| compound | symmetry | theory | remark | heat of formation [eV per atom] |
|---|---|---|---|---|
| Zr₄FeCu₃ | P4/mmm | HSE | doubtful: it includes the strain energy of another functional's geometry | -0.04 |
| LaCoC₂ | Amm2 | BEEF-vdW | doubtful: it includes the strain energy of another functional's geometry | -0.32 |
| RbCl₃ | P1̄ | PET-OMat-S (machine-learned potential) | - | -1.22 |
| TiPt₂Cu | I4/mmm | GGA-PBEsol | - | -0.76 |
| Co₃Zn | R3̄m | HSE | doubtful: it includes the strain energy of another functional's geometry | -0.04 |
| LiHg2InS4 | Pmn21 | GGA-PBEsol | - | -0.58 |
| CoAu5 | P4/mmm | HSE | doubtful: it includes the strain energy of another functional's geometry | -0.02 |
| MgLaPd₂Al | P4/nmm | HSE | doubtful: it includes the strain energy of another functional's geometry | -0.89 |
| In2FeCo9N3 | P-3m1 | GGA-PBEsol | - | -0.13 |
| silver tetrathioarsenate | Pmn2₁ | DFT-LDA | doubtful: it includes the strain energy of another functional's geometry | -0.09 |
| NaAgF₂ | C2/m | r²SCAN | - | -2.03 |
| PtAu3 | P4/mmm | HSE | doubtful: it includes the strain energy of another functional's geometry | 0.01 |
| Ta₅Pt | C2/m | r²SCAN+SOC | doubtful: it includes the strain energy of another functional's geometry | -0.30 |
| CdSbSe₂I | C2/m | r²SCAN+SOC | doubtful: it includes the strain energy of another functional's geometry | -0.55 |
| In₃GaAl₄N₆P₂ | Cm | r²SCAN | - | -0.62 |
| Y₂Cr₂C₃ | C2/m | HSE | doubtful: it includes the strain energy of another functional's geometry | -0.08 |